First-principles data

## cesium magnesium indium sulfide CsMgInS₃ (Cmcm)
vdW-DF3-opt2 results
average volume per atom: 27 Å^3/atom